Calculated properties

According to r2SCAN, Mg₂Cu₂ZnSi (Cmcm, no. 63) has a volume of 14.5 Å³/atom.
According to PBE, Ti₃GaB₂ (P2/m, no. 10) has a volume of 12.9 Å³/atom.
According to PBE, cesium tellurite (P3̄, no. 147) has a volume of 28.1 Å³/atom.
At the r2SCAN+U level, VWO4 (Cmmm) shows a volume of 10.9 Å³/atom.
According to PBE, CrMn₂C (Pnma, no. 62) has a volume of 9.3 Å³/atom.
According to r2SCAN, LiEu3N2 (P-3m1) has a volume of 22.5 Å³/atom.
At the r2SCAN level, Cs2MgPdBr6 (Fm-3m) shows a volume of 31.1 Å³/atom.
At the r2SCAN+rVV10 level, BaGa₂Se₄ (Cccm, no. 66) shows a volume of 28.6 Å³/atom.
According to r2SCAN, CsCuF₃ (I4/mcm, no. 140) has a volume of 16.4 Å³/atom.
At the r2SCAN+rVV10 level, CoOF (Pca21) shows a volume of 10.1 Å³/atom.
According to r2SCAN, Mg₂VMoO₆ (R3, no. 146) has a volume of 10.3 Å³/atom.
According to r2SCAN, Li₂AgBiO₄ (C2/c, no. 15) has a volume of 12.7 Å³/atom.